DFT results

r²SCAN, calibrated predicts that NaSnO(PO₄) [No. 15] (element: Sn) has a ¹¹⁹Sn Mössbauer isomer shift of 0.04 mm/s.

r²SCAN+rVV10, calibrated predicts that SnO(SO₄) [No. 15] has a ¹¹⁹Sn Mössbauer isomer shift of 0.19 mm/s.